Simulation summary

formula & symmetry & lab value & functional & result \\
\hline
cotunnite (PbCl2) & Pnma & bulk modulus = 28.94 GPa (orthorhombic, 298 K, adiabatic, Hill average of single-crystal constants, Brillouin scattering elastic constants) & r²SCAN+rVV10 & bulk modulus B0 33 GPa \\
orthorhombic Tl2VBr2Cl4 & Immm & - & r²SCAN+U+rVV10 & density of states effective mass for electrons 3.6 mₑ; 300 K effective density of conduction-band states NC 1.7e+20 cm^-3; gap to the next-higher conduction band in the same spin channel 0.00 eV; hole effective mass 1.3 mₑ; hole DOS mass mdh 2.0 mₑ; VB effective density of states at 300 K 7.1e+19 cm^-3 \\
orthorhombic BaCa2ZnS4 & Cmcm & - & r²SCAN & stiffness coefficient c44 19.2 GPa; stiffness coefficient c55 32.0 GPa; stiffness coefficient c66 43.0 GPa \\
trigonal Sr2Ni3CuGe2 & P3m1 & - & r²SCAN & σ_abs/V for a small spherical nanoparticle in water at λ = 400–700 nm 29 μm²/μm³; σ_abs/V for a small spherical nanoparticle in water at λ = 700–1350 nm 6.2 μm²/μm³ \\